{"formula": "orthorhombic Al11 Ge1 Zr4", "sg": "Pmmm", "xc": "r2SCAN", "reflectance (450 nm) [%]": 54, "reflectance (550 nm) [%]": 58, "reflectance (633 nm) [%]": 58, "reflectance (650 nm) [%]": 57}
{"formula": "Li2CuSn", "sg": "F-43m", "xc": "r2SCAN", "mean Bader basin volume (Li) [Å³]": 3.6, "mean Bader basin volume (Cu) [Å³]": 20.9, "mean Bader basin volume (Sn) [Å³]": 33.2}
{"formula": "Cs3PmAc2Te6", "sg": "C2/m", "xc": "r2SCAN+rVV10", "electron mass (along b) [m_e]": 0.45, "electron mass (at 4° from a) [m_e]": 0.46, "electron mass (at 4° from the normal to the ab plane) [m_e]": 0.63}
{"formula": "monoclinic La4 Rh1 Sn1", "sg": "C2/c", "xc": "r2SCAN", "mean Bader basin volume (La) [Å³]": 28.3, "mean Bader basin volume (Rh) [Å³]": 34.7, "mean Bader basin volume (Sn) [Å³]": 43.0}